{"compound": "ZnO", "system": "complex formed by a substitutional Li impurity at the Zn site and a Zn-site vacancy (Li(Zn)–V(Zn)), in its lowest form at each charge", "method": "hybrid DFT (HSE06)", "remark": "the pair may not be bound; its two charges lie on unlike sites or axes; not checked against measurements", "CTL (-2/-3) referenced to the valence band edge, cell volume changed hydrostatically by -1.5% [eV]": 2.046, "CTL (-2/-3) referenced to the valence band edge, cell volume changed hydrostatically by +1.5% [eV]": 2.014, "Fermi level above E_V at which the stable charge state changes between -2 and -3, with -2% biaxial strain in the (001) plane [eV]": 2.072, "Fermi level above E_V at which the stable charge state changes between -2 and -3, with +2% biaxial strain in the (001) plane [eV]": 1.991, "ε(-2/-3) − E_VBM for the lowest-energy orientation under [100] uniaxial stress at -1% strain [eV]": 2.024, "ε(-2/-3) − E_VBM for the lowest-energy orientation under [100] uniaxial stress at +1% strain [eV]": 2.011}